First-principles data

When Cu1 Hf2 Pd3 [P4mm, No. 99] is calculated with r2SCAN, the electrons per atom (filled shells, Hf 5d) is 2.9, the band centre from the Fermi level (filled shells, Hf 5d) is -2.70 eV, the electrons per atom (filled shells, Pd 4d) is 9.2, the band centre from the Fermi level (filled shells, Pd 4d) is -3.45 eV, the electrons per atom (filled shells, Cu 3d) is 9.7 and the band centre from the Fermi level (filled shells, Cu 3d) is -3.10 eV. We ran r2SCAN on Ca3 K2 O10 Si3 [C2/c, No. 15] and found that its electrons per atom (filled shells, K 3p) is 6.0, its band centre from the valence band top (filled shells, K 3p) is -11.50 eV, its electrons per atom (filled shells, Si 3p) is 0.9, its band centre from the valence band top (filled shells, Si 3p) is -3.70 eV, its electrons per atom (filled shells, O 2p) is 5.3 and its band centre from the valence band top (filled shells, O 2p) is -1.98 eV. When Ba2 Bi1 O6 Os1 [R$\bar{3}$, No. 148] is calculated with r2SCAN, the mean electron mass is 1.10 m_e. We ran r2SCAN+rVV10 on CoCrTe2 [P21/c] and found that its sizes of spin moments (with spin-orbit coupling, Co) is 1.88 μB, its sizes of spin moments (with spin-orbit coupling, Cr) is 3.34 μB and its sizes of spin moments (with spin-orbit coupling, Te) is 0.16 μB. We ran r2SCAN on N1 O2 Sr1 U1 [I4/mcm, No. 140] and found that its energy of formation is -2.86 eV/atom. We ran r2SCAN on Cr3CoIr12 [P4/mmm] and found that its energy of formation is -0.17 eV/atom. We ran HSE06 on Cu3 Mn4 O12 Zn1 [Im$\bar{3}$, No. 204] and found that its calculated least direct gap is 1.99 eV. When Al1 La1 Sc1 [P4/nmm, No. 129] is calculated with r2SCAN, the states at the Fermi level per eV per atom of its element (La 5d) is 1.08, the states at the Fermi level per eV per atom of its element (La 4f) is 0.12, the states at the Fermi level per eV per atom of its element (Sc 3d) is 0.46 and the states at the Fermi level per eV per atom of its element (Al 3p) is 0.30. We ran r2SCAN+rVV10 on K2 Na2 Se4 Th1 [C2/m, No. 12] and found that its volume is 33.0 Å³/atom. We ran r2SCAN on Y5Sc4In4 [I4/m] and found that its resistivity times mean free path along worst axis is 49.0 ×10⁻¹⁶ Ω m². We ran r2SCAN on Ca1 O9 Sr2 Ti3 [P4/mmm, No. 123] and found that its electron mass (in the ab plane) is 0.67 m_e and its electron mass (along c) is 0.73 m_e. When Hg1 O8 Pb1 Tc2 [R$\bar{3}$m, No. 166] is calculated with r2SCAN, the electron density of states mass is 4.5 m_e, the effective density of conduction states at 300 K is 2.4e+20 per cm³, the distance to the next conduction band is 0.00 eV, the hole mass is 2.7 m_e, the hole density of states mass is 2.1 m_e and the effective density of valence states at 300 K is 7.6e+19 per cm³. When Ca2Mg5Au3 [Cmc21] is calculated with r2SCAN, the resistivity times mean free path along worst axis is 25.3 ×10⁻¹⁶ Ω m². When Al1 Bi1 In2 Se6 [C2/c, No. 15] is calculated with r2SCAN+rVV10, the nearest neighbours (Al–Se) is 2.40 Å, the nearest neighbours (In–Se) is 2.56 Å and the nearest neighbours (Bi–Se) is 2.89 Å. We ran r2SCAN on Lu1 O6 Pa2 [Immm, No. 71] and found that its mean Bader charge (Lu) is 2.26 e, its mean Bader charge (Pa) is 2.85 e and its mean Bader charge (O) is -1.33 e. We ran r2SCAN on Rb3AcSb2O6 [P-3m1] and found that its energy above hull is 0.0 meV/atom, its cohesive energy is 4.45 eV/atom, its density is 5.12 g/cm³ and its formation energy with spin-orbit coupling is -2.122 eV/atom. We ran r2SCAN on Mg16MnAl12 [Cm] and found that its elastic constant (C11) is 109 GPa, its elastic constant (C12) is 28.9 GPa, its elastic constant (C13) is 27.7 GPa, its elastic constant (C22) is 93.1 GPa, its elastic constant (C23) is 43.0 GPa and its elastic constant (C33) is 93.8 GPa. When Fe1 Mn5 V6 [Immm, No. 71] is calculated with r2SCAN, the net moment is 0.16 μB/atom. We ran r2SCAN+rVV10 on Bi3 Rb4 Te8 U1 [R$\bar{3}$m, No. 166] and found that its volume is 38.5 Å³/atom. We ran r2SCAN on Al3 C3 Ti2 V4 [C2/c, No. 15] and found that its permittivity at 633 nm (ε1) is 7.3 and its permittivity at 633 nm (ε2) is 17. We ran HSE06 on Br1 Cs3 H1 I1 [P2$_1$/m, No. 11] and found that its calculated least direct gap is 4.07 eV, its calculated band gap with spin-orbit coupling is 3.81 eV and its calculated least direct gap with spin-orbit coupling is 4.06 eV. We ran r2SCAN+rVV10 on Ba1 O3 Sn2 [C2/m, No. 12] and found that its volume is 19.6 Å³/atom. We ran r2SCAN+rVV10 on Ca3 Cd1 Cl8 [R$\bar{3}$m, No. 166] and found that its mean Bader charge (Ca) is 1.60 e, its mean Bader charge (Cd) is 1.23 e and its mean Bader charge (Cl) is -0.75 e. When Cu2 Pd1 Y2 [C2/m, No. 12] is calculated with r2SCAN, the plasma frequency is 3.62 eV, the rms Fermi velocity is 4.01 ×10⁵ m/s, the resistivity times mean free path is 16.4 ×10⁻¹⁶ Ω m², the lowest plasma frequency is 3.16 eV, the highest plasma frequency is 4.13 eV and the resistivity times mean free path along best axis is 13.4 ×10⁻¹⁶ Ω m².